Simulation summary

Formula  Symmetry  Functional  Remark  Energy of mixing ΔE_mix (reference states: HfO₂ and ZrO₂, both in space group P42/nmc) [meV atom⁻¹]
Hf3ZrO8  I-42m  sX-LDA  doubtful: it includes the strain energy of another functional's geometry  0.913